Simulation summary

A sheet of Bi3Sb3Se2STe6 was studied in HSE, where its calculated band gap equals 1.40 eV.
Within HSE06@PBE, ordered Ga0.5Al0.5N (Pmn2_1) is found to have a calculated band gap of 4.03 eV.
Y3CeO4 (Amm2) (pressurized to 15 GPa) was studied in GGA-PBE, where its calculated band gap equals 0.00 eV.
Within DFT-LDA, NiHI (P63/mmc) (+1.5% uniaxial strain along [0001], other dimensions held) is found to have a calculated band gap of 0.00 eV.